{"formula": "the reaction Rh(MeCp)(chd)* → Rh(cyclo[CH2CHCHCHCHCH])(MeCp)* + H* on Rh(111) precovered with 1.3 (MeCp) per nm²", "case": "1.57 nm² cell, chd: 1,3-cyclohexadiene", "xc": "harmonic transition-state theory on optB88-vdW//rev-vdW-DF2", "remark": "the same calculation in rev-vdW-DF2 missed its lab check on clean surfaces' barriers; any barrier to entering the layer is left out; may be too fast, as any rise to the separated fragments isn't counted", "decadic logarithm of the reactive sticking coefficient at 300 °C in the absence of blocking by the layer": -0.1}